Computed values

crystal	space group	method	remark	result
tetragonal Be2GeS4(112) slab	I-4, no. 82	r2SCAN meta-GGA	-	specific surface energy 0.61 J m⁻²
tetragonal Ta2S	P4/nmm, no. 129	r²SCAN, for the best-conducting or the mean polarisation	above a zero of ε1 at 2.54 eV that is too damped to count	ħω_p of the lowest plasmon (most conductive polarisation or polarisation average) 22.55 eV
tetragonal WFe2B2	P4/mbm, no. 127	r2SCAN meta-GGA	-	theoretical density 10.84 g/cm3; decomposition energy (negative if stable) 11 meV atom⁻¹; energy of cohesion 6.24 eV per atom; density of states at the Fermi energy 0.30 per eV per atom
orthorhombic V2Mn5Co2Al3(110) slab	Immm, no. 71	r2SCAN meta-GGA	-	vacuum work function 4.09 eV